First-principles data

Sr4Bi2N in Cmmm, orthorhombic | r²SCAN+rVV10 | Sr–N nearest-neighbor distance: 2.51 Å | Sr–Bi nearest-neighbor distance: 3.49 Å
C30H30N2O16Tm2 in P-1, triclinic | r²SCAN+rVV10 | effective mass of holes at an angle of 9° to [01−1]: 6.5 m₀ | effective mass of holes at an angle of 13° to [110]: 12 m₀ | effective mass of holes at an angle of 16° to [1−1−1]: 35 m₀
BaAu2Bi2 in P4/nmm, tetragonal | r²SCAN+rVV10 | spectral reflectance R(λ) at 450 nm: 46 % | spectral reflectance R(λ) at 550 nm: 52 % | spectral reflectance R(λ) at 633 nm: 54 % | spectral reflectance R(λ) at 650 nm: 55 %
Mn2FeWO6 in P1 | r²SCAN+U | manganese 3d occupation number per atom: 5.2 | centroid of the occupied Mn 3d PDOS (E_VBM = 0): -2.91 eV | iron 3d occupation number per atom: 6.2 | centroid of the occupied Fe 3d PDOS (E_VBM = 0): -3.45 eV | tungsten 5d occupation number per atom: 3.0 | centroid of the occupied W 5d PDOS (E_VBM = 0): -6.13 eV
Mg2Ir3PtSi4 in P-4m2, tetragonal | r²SCAN | elastic shear modulus: 53.0 GPa | Young's modulus of elasticity: 145 GPa | Poisson's ratio ν: 0.36 | crystal density: 9.80 g cm⁻³ | bulk modulus −V(∂P/∂V): 176 GPa | A^U: 0.62
Rb6Au2S in Pnnm | r²SCAN | E_f: -0.48 eV/atom
Sc4In3Al in P4/mmm, tetragonal | r²SCAN | scandium 3d occupation number per atom: 1.9 | DOS-weighted average of E − E_F over occupied Sc 3d states: -1.48 eV | indium 5s occupation number per atom: 1.1 | DOS-weighted average of E − E_F over occupied In 5s states: -5.94 eV | indium 5p occupation number per atom: 2.4 | DOS-weighted average of E − E_F over occupied In 5p states: -2.58 eV
Sr3MgIr8 in R3m, rhombohedral | r²SCAN | partial DOS of Sr 4d states at E_F per eV and Sr atom: 0.086 | partial DOS of Ir 5d states at E_F per eV and Ir atom: 1.02
CuMnFeO4 in P4_122, tetragonal | r²SCAN+U | atomic volume: 10.4 Å3/atom
YCd2 in P6/mmm | r²SCAN | CIELAB lightness: 73 | CIELAB a*: 9 | b*: 6 | colour coordinate C* (CIELAB): 11
LuMg3Rh4 in R-3m, rhombohedral | r²SCAN | unscreened Drude ħω_p: 5.64 eV | lowest of the three principal unscreened plasma energies: 5.37 eV | lowest plasmon energy: 13.74 eV | Q_LSP (−ε′/ε″) at 633 nm: 0.44 | solar absorptance α_s (opaque): 37 % | daylight transmission at 10 nm thickness: 32 %
Nb3SnH2 in Ama2, orthorhombic | r²SCAN | unscreened Drude ħω_p: 4.11 eV | lowest plasmon energy: 19.47 eV | solar absorptance α_s (opaque): 42 % | daylight transmission at 10 nm thickness: 15 % | spectral width of the indefinite-permittivity range: 0.00 eV | average interband dielectric loss factor ε″ over the 800–2500 nm band: 29